Within r2SCAN, CaCdF4 (No. 141) is found to have a lowest Γ-point phonon frequency excluding acoustic modes (imaginary reported as negative) of 93.87 cm^-1, an orientationally averaged electronic relative permittivity εr,∞ of 2.401, an orientationally averaged refractive index in the long-wavelength limit of 1.550 and a birefringence (ne − no) of 0.002.
blue gold (AuIn2) ([111] axis strained uniaxially by +0.8%) was studied in HISS, where its lowest Γ-point phonon frequency excluding acoustic modes (imaginary reported as negative) equals 113.3 cm^-1.
Within PBEsol, VWRhPt (Pmmm) is found to have a lowest Γ-point phonon frequency excluding acoustic modes (imaginary reported as negative) of 112.1 cm^-1, a λe-ph of 0.338 and a conduction-electron mean free path at 300 K of 10.10 nm.
Within r2SCAN, Y2O2S (No. 164) (cell parameters taken from Bi2O2S) is found to have a lowest Γ-point phonon frequency excluding acoustic modes (imaginary reported as negative) of 117.9 cm^-1.